Simulation summary

Crystal	Space group	Method	Magnetic moment [Bohr magnetons per atom]
Fe4Pt3Pd	Cmmm	RPBE	1.66